Q: What does HSE06 give for NiNb2S6 [C2/m, monoclinic] (remark: doubtful: it includes the strain energy of another functional's geometry)?
A: The ΔHf is -0.95 eV per atom.

Q: What does PET-OMat-S (machine-learned potential) give for ordered Ba0.5Sr1.5Si3 [Amm2, orthorhombic]?
A: The ΔHf is -0.38 eV per atom.

Task: estimate the r2SCAN+D3(BJ) result for Ti2TaGe6 [C222].
Answer: ΔHf -0.39 eV per atom

Task: estimate the MACE-MPA-0 (machine-learned potential) result for Ge2BiSb3Te8 [Pm, monoclinic] (remark: doubtful: it includes the strain energy of another functional's geometry).
Answer: ΔHf -0.16 eV per atom

Q: What does SCAN give for Zn2TaN3 [Cmc21, orthorhombic] (remark: doubtful: it includes the strain energy of another functional's geometry)?
A: The ΔHf is -0.69 eV per atom.

Task: estimate the r²SCAN result for ordered In0.8Ga0.2P0.8As0.2 [Imm2, orthorhombic] (remark: doubtful: it includes the strain energy of another functional's geometry).
Answer: ΔHf -0.38 eV per atom

Task: estimate the optPBE-vdW result for IrPt8 [I4/mmm, tetragonal] (remark: doubtful: it includes the strain energy of another functional's geometry).
Answer: ΔHf 0.05 eV per atom

Q: What does PBEsol give for SrY4Se5 [C2/m, monoclinic]?
A: The ΔHf is -1.89 eV per atom.

Task: estimate the r2SCAN+rVV10 result for Fe6Ga2Al [C2/m] (remark: doubtful: it includes the strain energy of another functional's geometry).
Answer: ΔHf -0.13 eV per atom

Q: What does MACE-MPA-0 (machine-learned potential) give for HfAuAg [P4/mmm, tetragonal]?
A: The ΔHf is -0.30 eV per atom.

Q: What does HSE06 give for TiV2 [I4/mmm] (remark: doubtful: it includes the strain energy of another functional's geometry)?
A: The ΔHf is 0.04 eV per atom.

Task: estimate the PET-OMat-S (machine-learned potential) result for V2WPd12 [I4/m, tetragonal].
Answer: ΔHf -0.20 eV per atom

Q: What does BLYP give for Ba2LaRhO6 [Fm-3m, cubic] (remark: doubtful: it includes the strain energy of another functional's geometry)?
A: The ΔHf is -2.43 eV per atom.

Q: What does LDA give for PtGaS [P21, monoclinic] (remark: doubtful: it includes the strain energy of another functional's geometry)?
A: The ΔHf is -0.60 eV per atom.

Task: estimate the HSE06 result for YNi4Sn6 [I-42m, tetragonal] (remark: doubtful: it includes the strain energy of another functional's geometry).
Answer: ΔHf -0.33 eV per atom

Q: What does vdW-DF-C09 give for Ba4IrCuZn2 [P-6m2, hexagonal] (remark: doubtful: it includes the strain energy of another functional's geometry)?
A: The ΔHf is -0.09 eV per atom.

Task: estimate the HSE06 result for ordered FrBr0.4I0.6 [C2/m, monoclinic].
Answer: ΔHf -1.77 eV per atom

Q: What does mBEEF give for TiSnS3Se [Imm2, orthorhombic] (remark: doubtful: it includes the strain energy of another functional's geometry)?
A: The ΔHf is -0.82 eV per atom.

Q: What does TM give for CaMgAu2 [P4/mmm, tetragonal] (remark: doubtful: it includes the strain energy of another functional's geometry)?
A: The ΔHf is -0.55 eV per atom.

Task: estimate the PBEsol result for Ti2Mo5 [R-3m, rhombohedral].
Answer: ΔHf -0.15 eV per atom

Task: estimate the r²SCAN result for SrAgZnSi2 [I-4m2, tetragonal].
Answer: ΔHf -0.35 eV per atom

Task: estimate the HSE06 result for In2Hf2O7 [C2/m, monoclinic] (remark: doubtful: it includes the strain energy of another functional's geometry).
Answer: ΔHf -2.65 eV per atom

Q: What does LDA give for InGa4AlAs3N3 [P1] (remark: doubtful: it includes the strain energy of another functional's geometry)?
A: The ΔHf is -0.47 eV per atom.

Q: What does PBEsol give for V2TiMoO8 [Immm, orthorhombic]?
A: The ΔHf is -2.46 eV per atom.